Computed values

## an O vacancy near the interface of amorphous Al2O3 on amorphous InGaZnO4, 6.4 Å into the amorphous InGaZnO4 from interface 1, at a site bonded to 2 In + 2 Zn
HISS results
remark: one site in one model; one charge is only metastable; the glass itself may hold the carrier; the defect moves or rebonds away from this site; not converged with the cell's size; a lower structure may be missing; the same calculation in HSE06 missed its lab check
thermodynamic transition level ε(+2/+1) relative to the valence band maximum of amorphous InGaZnO4: 4.22 eV

## vacant O site near the boundary between non-crystalline SiO2 and non-crystalline InGaZnO4 (model 2), 0.5 Å into the amorphous SiO2 from interface 2
TASK results
remark: one site in one model; a metastable level in HSE06; includes a wider rearrangement of the stack; the same calculation in HSE06 missed its lab check
thermodynamic transition level ε(+1/0) relative to the valence band maximum of amorphous InGaZnO4: 0.63 eV

## extra H atom at an interstitial site near the amorphous HfO2/amorphous InGaZnO4 interface, 6.8 Å into the amorphous InGaZnO4 from interface 1, bonded to 1 O at charge +1, bonded to 1 O at charge -1
HSE results
remark: one site in one model; one charge is only metastable; the glass itself may hold the carrier; the H stays a proton, with its electrons on the stack's own atoms; this method missed its lab check
thermodynamic transition level ε(+1/-1) relative to the valence band maximum of amorphous InGaZnO4: 3.33 eV
E_CBM(a-InGaZnO4) − ε(+1/-1): -0.70 eV
thermodynamic transition level ε(+1/-1) relative to the valence band maximum of amorphous HfO2: 3.10 eV
E_CBM(a-HfO2) − ε(+1/-1): 2.46 eV